Compound; Space group; System; Method; Remark; Result
Ba₂VSbO₆; Fm-3m; -; DFT (PBEsol); -; "single-crystal elastic constant C44 98.49 GPa; maximum local spin moment 1.586 μ_B; Hill-averaged Poisson ratio 0.256; longitudinal wave speed c_L in a polycrystal 6.333 km s⁻¹; transverse elastic wave velocity in the polycrystal 3.627 km s⁻¹; elastic Debye temperature θ_D 509.3 K"
dhcp palladium; -; uniaxial [11-20] strain of +1.6%, laterally clamped; MEAM (force field); -; "strain-induced change in total energy 3.010 meV per atom; uniaxial stress (+ tensile, − compressive) 3.958 GPa"
Cd₅Hg₂S₆Se; Imm2; uniaxial [100] strain of -1%; PET-OMat-S (machine-learned potential); -; "strain-induced change in total energy 0.377 meV per atom; uniaxial stress (+ tensile, − compressive) -0.464 GPa"
TaW; Cmmm; -; HSE06 hybrid DFT; -; "density of electronic states g(E) within roughly 0.2 eV on either side of the Fermi level 0.609 states/eV per atom; mean Fermi speed 7.837 10⁵ m/s"
VAgGa2; P4/mmm; -; r²SCAN+D3(BJ)-ATM; -; cell volume per atom 14.9 Å3/atom
LaCu₃B; Pm-3m; -; MGGAC; -; computed E_gap 0.00 eV
Ti₃Pd; Pm-3n; -; vdW-DF-cx; doubtful: the average over energy may be far from the value at the Fermi level itself, and can even change the other way; density of electronic states g(E) within roughly 0.2 eV on either side of the Fermi level 1.331 states/eV per atom
AgLi2LaP2; P-3m1; +3% uniaxial strain along [0001], other dimensions held; r2SCAN meta-GGA; -; computed direct gap E_g,dir 0.775 eV
PtGa₂S₄; C2/m; -; r²SCAN+rVV10; doubtful: a missing or small moment may come from starting with too little spin, or none; heat of formation -0.58 eV atom⁻¹
Pb₅HgSe₃Te₃; P3m1; -; DFT (PBEsol); -; lowest Γ-point phonon frequency excluding acoustic modes (imaginary reported as negative) 23.57 1/cm
HfFeCoGa; F-43m; -; RPA@r²SCAN; -; heat of formation -0.39 eV atom⁻¹
Pb₄SSe₂Te; R3m; -; HSE06 hybrid DFT; doubtful: it includes the strain energy of another functional's geometry; heat of formation -0.55 eV atom⁻¹
AlC₂; P6/mmm; lattice fixed to that of AlB₂; HSE06 hybrid DFT; -; computed E_gap 0.00 eV
YRu2Cu2C; P4/mmm; on the lattice of YRu2Zn2C; DFT-LDA; -; computed E_gap 0.00 eV
CdZnTe2; Cm; -; r2SCAN meta-GGA; -; highest Γ-point phonon frequency of the simulation cell 174.2 1/cm
WMoC₂; Pmm2; -; DFT (PBEsol); -; cell volume per atom 10.2 Å3/atom